VOF3 (I41/a) / DFT-r2SCAN / density: 3.10 g/cc / energy above the convex hull of competing phases: -28 meV atom⁻¹ / energy of cohesion: 4.89 eV/atom [observed: VOF3 (phase not stated): density 2.459 g/cm³ (293 K, pycnometry)]